Compound, Case, Method, Remark, Fermi level position above the GaN VBM where the stable charge state changes between +2 and 0 [eV]
V_O + S near the Al2O3/GaN(0001) interface, "0.8 Å inside the a-Al2O3 layer, measured from interface 1 with the Ga-face (0001) of GaN", HISS, one site in one model; includes a wider rearrangement of the stack; the same calculation in HSE06 missed its lab check, 1.09